## C₁₃H₂₂O₂ (Cc)
hybrid DFT (HSE06) results
calculated band-gap energy: 4.96 eV

## RbAuBi₂ (P2/m)
r2SCAN+rVV10 results
calculated band-gap energy: 0.00 eV